[r²SCAN] Ba7PtAu3 (space group Cm): per-atom electron population of the occupied Ba(5p) states = 6.0, centroid of the occupied Ba 5p PDOS (EF = 0) = -14.49 eV, per-atom electron population of the occupied Pt(5d) states = 9.5, centroid of the occupied Pt 5d PDOS (EF = 0) = -3.07 eV, per-atom electron population of the occupied Au(5d) states = 9.9, centroid of the occupied Au 5d PDOS (EF = 0) = -4.61 eV
[r²SCAN] cubic HfFeCoSn (space group F-43m): per-atom electron population of the occupied Sn(5s) states = 1.3, centroid of the occupied Sn 5s PDOS (EF = 0) = -8.90 eV, per-atom electron population of the occupied Sn(5p) states = 3.1, centroid of the occupied Sn 5p PDOS (EF = 0) = -4.05 eV
[r²SCAN] rhombohedral CsPaN2 (space group R-3m): per-atom electron population of the occupied Cs(5p) states = 5.9, cesium 5p band centre (filled states only, valence band top at zero) = -9.41 eV, per-atom electron population of the occupied Pa(6d) states = 2.0, protactinium 6d band centre (filled states only, valence band top at zero) = -2.22 eV, per-atom electron population of the occupied Pa(5f) states = 1.6, protactinium 5f band centre (filled states only, valence band top at zero) = -0.99 eV
[r²SCAN+rVV10] triclinic C16H23N3O6 (space group P1): per-atom electron population of the occupied C(2p) states = 2.6, carbon 2p band centre (filled states only, valence band top at zero) = -5.54 eV, per-atom electron population of the occupied H(1s) states = 0.6, hydrogen 1s band centre (filled states only, valence band top at zero) = -5.83 eV, per-atom electron population of the occupied O(2p) states = 4.5, oxygen 2p band centre (filled states only, valence band top at zero) = -4.43 eV
[r²SCAN] monoclinic MgRhF5 (space group C2/c): per-atom electron population of the occupied Rh(4d) states = 7.0, rhodium 4d band centre (filled states only, valence band top at zero) = -1.93 eV, per-atom electron population of the occupied F(2p) states = 5.6, fluorine 2p band centre (filled states only, valence band top at zero) = -4.41 eV
[r²SCAN+rVV10] monoclinic ordered Cs1.5Rb0.5CuP (space group Pm): per-atom electron population of the occupied Cs(5p) states = 5.9, cesium 5p band centre (filled states only, valence band top at zero) = -10.12 eV, per-atom electron population of the occupied Rb(4p) states = 6.0, rubidium 4p band centre (filled states only, valence band top at zero) = -12.77 eV, per-atom electron population of the occupied Cu(3d) states = 9.8, copper 3d band centre (filled states only, valence band top at zero) = -2.29 eV
[r²SCAN] CaLaY2Co (space group P4/mmm): per-atom electron population of the occupied La(5d) states = 2.7, centroid of the occupied La 5d PDOS (EF = 0) = -1.52 eV, per-atom electron population of the occupied La(4f) states = 0.2, centroid of the occupied La 4f PDOS (EF = 0) = -1.18 eV, per-atom electron population of the occupied Y(4d) states = 2.0, centroid of the occupied Y 4d PDOS (EF = 0) = -1.39 eV
[r²SCAN+U+rVV10] orthorhombic potassium tetrachloroferrate(III) (space group Pnna): per-atom electron population of the occupied K(3p) states = 6.0, potassium 3p band centre (filled states only, valence band top at zero) = -11.00 eV, per-atom electron population of the occupied Fe(3d) states = 5.8, iron 3d band centre (filled states only, valence band top at zero) = -5.08 eV, per-atom electron population of the occupied Cl(3p) states = 5.6, chlorine 3p band centre (filled states only, valence band top at zero) = -1.21 eV
[r²SCAN] Sr2YReO6 (space group P21/c): per-atom electron population of the occupied Y(4d) states = 1.3, yttrium 4d band centre (filled states only, valence band top at zero) = -4.75 eV, per-atom electron population of the occupied Re(5d) states = 4.3, rhenium 5d band centre (filled states only, valence band top at zero) = -4.88 eV, per-atom electron population of the occupied O(2p) states = 5.0, oxygen 2p band centre (filled states only, valence band top at zero) = -4.31 eV
[r²SCAN+U] rhombohedral Na4AlCr3O8 (space group R-3m): per-atom electron population of the occupied Al(3p) states = 0.6, aluminum 3p band centre (filled states only, valence band top at zero) = -4.57 eV, per-atom electron population of the occupied Cr(3d) states = 4.1, chromium 3d band centre (filled states only, valence band top at zero) = -2.08 eV, per-atom electron population of the occupied O(2p) states = 5.1, oxygen 2p band centre (filled states only, valence band top at zero) = -3.26 eV
[r²SCAN+U] monoclinic Ba2Cr2Ti4O13 (space group C2/m): per-atom electron population of the occupied O(2p) states = 5.0, oxygen 2p band centre (filled states only, valence band top at zero) = -3.09 eV
[r²SCAN] tetragonal SrCoGa5 (space group P4/mmm): per-atom electron population of the occupied Co(3d) states = 8.0, centroid of the occupied Co 3d PDOS (EF = 0) = -1.53 eV, per-atom electron population of the occupied Ga(4s) states = 1.2, centroid of the occupied Ga 4s PDOS (EF = 0) = -5.89 eV, per-atom electron population of the occupied Ga(4p) states = 2.1, centroid of the occupied Ga 4p PDOS (EF = 0) = -2.95 eV
[r²SCAN] hexagonal CaZnGe (space group P6_3/mmc): per-atom electron population of the occupied Zn(3d) states = 10, centroid of the occupied Zn 3d PDOS (EF = 0) = -7.58 eV, per-atom electron population of the occupied Ge(4s) states = 1.7, centroid of the occupied Ge 4s PDOS (EF = 0) = -8.53 eV, per-atom electron population of the occupied Ge(4p) states = 4.3, centroid of the occupied Ge 4p PDOS (EF = 0) = -2.20 eV
[r²SCAN+rVV10] monoclinic Sr6PoSe5 (space group C2/m): per-atom electron population of the occupied Po(6p) states = 5.5, polonium 6p band centre (filled states only, valence band top at zero) = -0.88 eV, per-atom electron population of the occupied Se(4p) states = 5.5, selenium 4p band centre (filled states only, valence band top at zero) = -1.48 eV
[r²SCAN] triclinic Y3CoIn (space group P-1): per-atom electron population of the occupied In(5p) states = 2.5, centroid of the occupied In 5p PDOS (EF = 0) = -1.81 eV
[r²SCAN+rVV10] MnTaTe2 (space group Cmce): per-atom electron population of the occupied Te(5p) states = 4.3, centroid of the occupied Te 5p PDOS (EF = 0) = -3.73 eV
[r²SCAN] orthorhombic La3Ag4Si4 (space group Immm): per-atom electron population of the occupied La(5d) states = 2.2, centroid of the occupied La 5d PDOS (EF = 0) = -2.19 eV, per-atom electron population of the occupied La(4f) states = 0.2, centroid of the occupied La 4f PDOS (EF = 0) = -1.70 eV, per-atom electron population of the occupied Ag(4d) states = 9.7, centroid of the occupied Ag 4d PDOS (EF = 0) = -5.34 eV
[r²SCAN+U] triclinic MgFeP2O7 (space group P-1): per-atom electron population of the occupied Fe(3d) states = 6.2, iron 3d band centre (filled states only, valence band top at zero) = -3.16 eV, per-atom electron population of the occupied P(3p) states = 1.1, phosphorus 3p band centre (filled states only, valence band top at zero) = -6.90 eV, per-atom electron population of the occupied O(2p) states = 5.1, oxygen 2p band centre (filled states only, valence band top at zero) = -4.54 eV
[r²SCAN+rVV10] K8CaTe6 (space group I-42m): per-atom electron population of the occupied K(3p) states = 6.0, centroid of the occupied K 3p PDOS (EF = 0) = -13.61 eV, per-atom electron population of the occupied Te(5s) states = 1.8, centroid of the occupied Te 5s PDOS (EF = 0) = -9.20 eV, per-atom electron population of the occupied Te(5p) states = 5.2, centroid of the occupied Te 5p PDOS (EF = 0) = -0.73 eV
[r²SCAN+rVV10] monoclinic CuIrTe4 (space group C2/m): per-atom electron population of the occupied Cu(3d) states = 9.7, centroid of the occupied Cu 3d PDOS (EF = 0) = -3.21 eV, per-atom electron population of the occupied Ir(5d) states = 8.1, centroid of the occupied Ir 5d PDOS (EF = 0) = -2.97 eV, per-atom electron population of the occupied Te(5s) states = 1.9, centroid of the occupied Te 5s PDOS (EF = 0) = -11.72 eV
[r²SCAN+rVV10] monoclinic Ca3Ce2ThAs6 (space group C2/m): per-atom electron population of the occupied As(4s) states = 1.6, arsenic 4s band centre (filled states only, valence band top at zero) = -9.37 eV, per-atom electron population of the occupied As(4p) states = 4.1, arsenic 4p band centre (filled states only, valence band top at zero) = -1.32 eV
[r²SCAN] tetragonal ZrPd4Zn2Ga (space group P4/mmm): per-atom electron population of the occupied Ga(4s) states = 1.2, centroid of the occupied Ga 4s PDOS (EF = 0) = -7.44 eV, per-atom electron population of the occupied Ga(4p) states = 2.6, centroid of the occupied Ga 4p PDOS (EF = 0) = -3.80 eV
[r²SCAN] tetragonal CaLaNi4Ge4 (space group P4/mmm): per-atom electron population of the occupied Ge(4s) states = 1.5, centroid of the occupied Ge 4s PDOS (EF = 0) = -9.05 eV, per-atom electron population of the occupied Ge(4p) states = 3.2, centroid of the occupied Ge 4p PDOS (EF = 0) = -3.25 eV
[r²SCAN] MgTiRuIr (space group F-43m): per-atom electron population of the occupied Ti(3d) states = 2.8, centroid of the occupied Ti 3d PDOS (EF = 0) = -2.28 eV, per-atom electron population of the occupied Ru(4d) states = 7.7, centroid of the occupied Ru 4d PDOS (EF = 0) = -1.87 eV, per-atom electron population of the occupied Ir(5d) states = 8.2, centroid of the occupied Ir 5d PDOS (EF = 0) = -2.74 eV